Simulation summary

1. epsilon-iron monosilicide, neutral Si on the Fe site, 32-atom supercell, Fe-rich conditions: LAK (remark: doubtful: it includes the strain energy of another functional's geometry) formation energy 1.6 eV
2. RhO2 (P42/mnm), neutral O vacancy, 24-atom cell, O-rich: r2SCAN meta-GGA formation energy 3.2 eV
3. ScPb2TaO6 (Amm2), neutral Pb vacancy, 30-atom cell, from the pure elements: MACE-MPA-0 (machine-learned potential) formation energy 2.8 eV
4. Ca3AsCl3 (Pm-3m), neutral Cl interstitial, 28-atom supercell, referenced to the pure elements: DFT-LDA formation energy -0.9 eV
5. MoWS3Se (P3m1), neutral Se on the S site (site 2 of 3), 24-atom supercell, referenced to the pure elements: PBE+D3(BJ) formation energy 0.5 eV
6. W2NbS6, neutral S monovacancy (next to 2 Nb and 1 W) in a sheet, 27-atom supercell, referenced to the pure elements: r2SCAN meta-GGA formation energy 3.2 eV
7. GeAsSe, neutral Ge monovacancy (site 2 of 2) in a sheet, 24-atom supercell, referenced to the pure elements: PET-OMat-S+D3(BJ) (machine-learned potential) formation energy 2.1 eV
8. Al4Ni3Pt (P4/mmm), neutral Pt on the Al site (13-fold site), 32-atom supercell, referenced to the pure elements: PET-OMat-S (machine-learned potential) formation energy 0.7 eV
9. ordered Sn0.5Ge0.5S2 (P3m1), neutral Ge interstitial, 24-atom supercell, referenced to the pure elements: SevenNet-0 (machine-learned potential) (remark: doubtful: it includes the strain energy of another functional's geometry) formation energy 0.4 eV
10. IrO2 (Cmmm), neutral O vacancy (site 1 of 2), under +1% of biaxial strain in the (110) plane, 24-atom cell, O-rich: MACE-MPA-0 (machine-learned potential) formation energy 3.9 eV
11. MgHfTa2O8 (P2), neutral Ta vacancy (site 1 of 2), 24-atom cell, from the pure elements: DFT (PBE) formation energy 17.6 eV
12. PdPtSi (I-4m2), neutral Si monovacancy, 24-atom supercell, referenced to the pure elements: DFT (PBEsol) formation energy 2.3 eV
13. InBi2SbTe6, neutral Bi monovacancy (site 1 of 2) in a sheet, 20-atom supercell, referenced to the pure elements: PET-OMat-S (machine-learned potential) formation energy 1.8 eV
14. Sc2Ge2Te5 (P-3m1), neutral Ge on the Sc site, 36-atom supercell, referenced to the pure elements: rev-vdW-DF2 formation energy 2.8 eV
15. Zr4Ru2N (Fd-3m), neutral Ru interstitial, 28-atom cell, from the pure elements: DFT (PBEsol) formation energy 4.8 eV
16. NbYSi4 (Amm2), neutral C interstitial defect, 30-atom supercell, referenced to the pure elements: DFT (PBE) (remark: doubtful: it includes the strain energy of another functional's geometry) formation energy 2.9 eV
17. Mg2CdZn3Se6 (P3m1), neutral Zn vacancy (site 1 of 3), 36-atom cell, from the pure elements: SevenNet-l3i5 (machine-learned potential) formation energy 3.2 eV
18. face-centered cubic palladium, neutral O interstitial defect, 27-atom supercell, referenced to the pure elements: DFT (PBEsol) (remark: doubtful) formation energy 1.5 eV
19. PdRuSi4 (R-3m), neutral H interstitial defect, 24-atom supercell, referenced to the pure elements: PET-OMAD-S (machine-learned potential) (remark: doubtful: it relaxed to a cell whose proportions differ from the given one's by over 8%) formation energy 0.5 eV
20. MgLi (Amm2), neutral Li monovacancy, (10-10) biaxial strain ε = -1.5%, 32-atom cell, Li-rich limit: PBE+D3(BJ) (remark: doubtful: it includes the strain energy of another functional's geometry) formation energy 1.0 eV
21. beta-Mn2V2O7 (C2/m), neutral O vacancy (4-fold site), 33-atom cell, from the pure elements: DFT (PBE) formation energy 4.2 eV
22. niobium monocarbide (NbC) (F-43m), neutral C monovacancy, 32-atom supercell, C-rich conditions: SevenNet-l3i5 (machine-learned potential) formation energy 0.0 eV
23. BiGaSr3Ba3O2 (P-4m2), neutral Sr monovacancy (12-fold site), 30-atom supercell, referenced to the pure elements: BLYP (remark: doubtful: it includes the strain energy of another functional's geometry) formation energy 0.1 eV
24. SnSi5C6 (P3m1), neutral C on the Si site (site 3 of 5), 48-atom supercell, referenced to the pure elements: PBE+D3 (remark: doubtful: it includes the strain energy of another functional's geometry) formation energy 4.4 eV
25. ordered W0.5Mo0.5N (P6_3/mmc), neutral W monovacancy, (0001) biaxial strain ε = +0.75% (indexed on the ordered crystal's axes), 32 atoms per cell, elemental reference states: DFT (PBE) formation energy -0.9 eV
26. Bi2Mg2Ca (P-3m1), neutral Mg on the Ca site, 30-atom supercell, referenced to the pure elements: SevenNet-0 (machine-learned potential) formation energy 1.7 eV
27. cuprous sulfate (Cu2SO4) (Fddd), neutral O monovacancy, 28-atom supercell, referenced to the pure elements: r²SCAN+rVV10 formation energy 2.9 eV
28. InGaO3 (R-3), neutral In interstitial, 40-atom cell, from the pure elements: DFT (PBEsol) formation energy 5.9 eV
29. zinc-blende AlAs (F-43m), neutral As vacancy, 32-atom cell, As-rich: DFT (PBE) formation energy 4.2 eV
30. TaNbAl6 (C2/m), neutral Nb-on-Al antisite (next to 8 Al, 3 Nb and 1 Ta), 24-atom cell, from the pure elements: DFT-LDA (remark: doubtful: it includes the strain energy of another functional's geometry) formation energy 1.8 eV
31. ordered Ga0.5Al0.5P (R3m), neutral P on the Al site, 28-atom supercell, referenced to the pure elements: rSCAN (remark: doubtful: it includes the strain energy of another functional's geometry) formation energy 3.6 eV
32. Zn5Pd5YLa (P3m1), neutral Pd monovacancy (next to 6 Pd and 2 Zn), 36-atom supercell, referenced to the pure elements: DFT (PBEsol) formation energy 1.8 eV